Q: What does PET-OMAD-S (machine-learned potential) give for tetragonal ordered InSb0.5As0.5 [P-4m2]?
A: The wavenumber of the lowest-lying optical phonon at the Brillouin zone centre (negative if imaginary) is 43.48 cm-1.

Task: estimate the PBEsol result for monoclinic indium gallium aluminum arsenide (InGa4AlAs6) [Cm].
Answer: avg. NN distance at the As site (4 neighbors) 2.486 Å

Q: What does PBE+D3(BJ) give for trigonal Ga2S2Se [P-3m1] (at 4 GPa)?
A: The a is 3.611 Å, the cell length c is 9.238 Å, the ρ is 4.498 g cm⁻³ and the volume strain ε_V is -7.969 %.

Task: estimate the SCAN result for rhombohedral lanthanum bismuth iron oxide (LaBi2FeO6) [R3] (remark: doubtful: it includes the strain energy of another functional's geometry).
Answer: E_form -1.87 eV atom⁻¹

Task: estimate the PBEsol result for tetragonal tungsten trioxide [P4/nmm] (-4.5% biaxial strain in the (110) plane).
Answer: strain energy E_s 111.1 meV per atom and mean biaxial stress (tension positive) -32.66 GPa

Q: What does PET-OMAD-S (machine-learned potential) give for tetragonal ordered AlAs0.5Sb0.5 [P4/mmm] (at 1 GPa) (remark: without LO-TO splitting)?
A: The highest Γ-point phonon frequency is 276 cm-1.

Task: estimate the PET-OMAD-S (machine-learned potential) result for InGaN2 [P-6m2].
Answer: E_form -0.01 eV atom⁻¹

Task: estimate the PBEsol result for tetragonal Li2CdSiSe4 [I-4] (+2.4% biaxial strain in the (001) plane, other dimensions held).
Answer: electron band mass 0.25 m_e

Task: estimate the LDA result for trigonal GeBiSb3Te7 [P3m1].
Answer: volume per atom 30.7 Å3/atom

Q: What does PBEsol give for a sheet of ZrMoS4?
A: The average DOS within approximately ±0.2 eV of the Fermi level is 0.577 states/eV per atom.

Q: What does PBE give for CrVO4-type PVO4 [Cmcm] (-3.6% uniaxial strain along [100], other dimensions held) (remark: not the ground state)?
A: The average nearest-neighbor distance is 1.608 Å, the min. V–1NN distance is 1.930 Å and the d_max from V to its first coordination shell is 2.070 Å.

Task: estimate the PBEsol result for orthorhombic silver gold telluride (AgAuTe) [Cmcm] (-3% uniaxial strain along [001]) (remark: without LO-TO splitting).
Answer: highest Γ-point phonon frequency 190 cm-1